## Ti6CrNi5 (Cmmm)
MS1 results
remark: doubtful: it includes the strain energy of another functional's geometry
E_form: -0.32 eV/atom